Calculations on Al2SiS (I-42d) with MACE-MPA-0 (machine-learned potential) yield an isotropic shear modulus μ (Hill approximation) of 25.34 GPa, a Young's modulus E in the Hill approximation of 68.57 GPa, a C11 of 95.22 GPa, a C12 of 72.07 GPa, a C13 of 64.47 GPa and a C33 of 107.6 GPa.

Calculations on ordered Mg0.75Cd0.25S (P-43m) with PBEsol+D3(BJ) yield an isotropic shear modulus μ (Hill approximation) of 15.77 GPa, a Young's modulus E in the Hill approximation of 43.49 GPa, a CdS–MgS mixing energy (F-43m endmembers as reference) of -1.012 meV atom⁻¹, a Poisson's ratio (Hill) of 0.379, a polycrystalline longitudinal elastic wave velocity vl of 5.335 km s⁻¹ and an isotropic aggregate VS of 2.357 km s⁻¹.

Calculations on boron-site gallium (Ga_B) in AlIn2BSb4 (Pmm2) (1 out of 4) with r²SCAN+D3(BJ) yield a substitutional energy of -2.2 eV.

With r2SCAN, we obtain for ordered Hf2Mo0.5W0.5Si2 (P4/m) a calculated density of 11.10 g/cc, a mean nearest-neighbour distance of 2.540 Å, a cell length a of 6.649 Å, a unit-cell edge length c of 3.744 Å, an avg. distance from W to its 4 NNs of 2.617 Å and an avg. distance from Mo to its 4 NNs of 2.617 Å.

With OFR2, we obtain for a neutral native tungsten interstitial (W_i) in WTa3C3 (R3m) (28-site supercell) an average DOS within approximately ±0.4 eV of the Fermi level of 0.389 states/eV per atom.

With PBEsol, we obtain for SnGa5Ti4 (P4/m) a frequency of the lowest Γ-point optical mode (negative values denote imaginary frequencies) of 115.3 cm-1.

With HSE06, we obtain for a neutral niobium vacancy (V_Nb) in Nb2CN (Cmc21) (32-site supercell) an average DOS within approximately ±0.4 eV of the Fermi level of 0.351 states/eV per atom.

With PBEsol, we obtain for WZr2Si2 (P4/mbm) (remark: doubtful) a C11 of 349.7 GPa and a C12 of 119.0 GPa.

With r²SCAN+SOC, we obtain for the (110) surface plane of Mo2WNb (F-43m) (6.7-Å-thick slab) a work function φ of 4.7 eV.

Calculations on TiNbMo2 (F-43m) with HSE12s yield an average DOS within approximately ±0.4 eV of the Fermi level of 0.968 states/eV per atom.

Calculations on the (10-10) surface plane of Mo5Ta (P-3m1) (15.5-Å-thick slab) with r2SCAN yield a work function φ of 4.0 eV.

Calculations on a neutral B interstitial in Hf4CuGa (P4/mcc) (24-atom cell) with HSE06 yield an average DOS within approximately ±0.4 eV of the Fermi level of 0.709 states/eV per atom.

With HSE06, we obtain for iridium-site palladium (Pd_Ir) in SnIrBaGe (P4/nmm) (1 out of 8) an average DOS within approximately ±0.4 eV of the Fermi level of 0.383 states/eV per atom.

With HSE06, we obtain for the (10-11) surface of Ag2ZrCl6 (R-3) (10.9 Å film) a theoretical lowest direct bandgap of 3.824 eV.

Calculations on a (11-20) film of GaNi2Y (around 12 Å in thickness, indices relative to the ordered structure's axes, outermost Ga exchanged for Al) with MVS yield an average DOS within approximately ±0.2 eV of the Fermi level of 0.705 states/eV per atom.

Calculations on a neutral H interstitial in Mg3MoO6 (R-3) (40-atom cell, from the pure elements) with mBEEF (remark: doubtful: it includes the strain energy of another functional's geometry) yield an energy of formation of 0.4 eV.